Computed values

| formula | symmetry | case | method | remark | result |
|---|---|---|---|---|---|
| Po3SeS5 | P1, triclinic | - | rVV10 | - | calculated band gap 0.7 eV |
| CaInGe | P3m1, trigonal | on the lattice of BaInGe | hybrid DFT (HSE06) | - | density of states within about 0.2 eV of the Fermi level 0.443 states/eV per atom; mean Fermi velocity 5.935 10⁵ m/s |
| ZnNi5V4O16 | C2/m, monoclinic | - | hybrid DFT (HSE06) | - | calculated band gap 3.8 eV |
| PbCdSSe | R3m, rhombohedral | - | OFR2 | - | volume 24 Å³ per atom |
| Ba2AuP | Fm-3m, cubic | - | PET-MAD-S 1.6 (machine-learned potential) | - | volume 31 Å³ per atom |
| Ta2VFe2Co | C2/m, monoclinic | - | DFT (PBEsol) | - | net magnetic moment 0.1 μB per atom |
| Al2ZrO5 | Cmcm | - | DFT (r2SCAN) | without LO-TO splitting | highest zone-center phonon frequency 857 cm⁻¹ |
| La3AsO6 | R-3, rhombohedral | - | r²SCAN+D3(BJ)-ATM | - | volume 17 Å³ per atom |
| Cs2PdCl4 (cesium tetrachloropalladate(II)) | P4/mmm, tetragonal | - | DFT (PBEsol) | doubtful | mean lattice thermal conductivity at 300 K 0.525 W/(m K); lattice thermal conductivity across the c axis at 300 K 0.476 W/(m K); mean lattice thermal conductivity at 300 K with a single isotope of each element 0.522 W/(m K) |
| Ca2SnF8 | C2/m | - | HSE06+BSE | - | binding energy of the lowest direct exciton 1.656 eV; energy of the lowest bright exciton 5.561 eV; refractive index at 589 nm with excitons 1.533 |
| Bi2O2Te (bismuth oxytelluride) | Fmmm, orthorhombic | - | DFT (PBEsol) | - | density of states within about 0.4 eV of the Fermi level 0.072 states/eV per atom; shear modulus (Hill average) 38.49 GPa; Young's modulus (Hill average) 99.64 GPa; highest zone-centre vibration of the computed cell 434.4 cm⁻¹; Poisson's ratio (Hill average) 0.294; longitudinal speed of sound in a polycrystal 3.700 km/s |
| SbSeCl | C2/m, monoclinic | +3% biaxial strain in the (100) plane, other dimensions held | r²SCAN+D3(BJ) | - | energy relative to the unstrained cell 8.084 meV/atom; mean in-plane stress, positive in tension 1.456 GPa |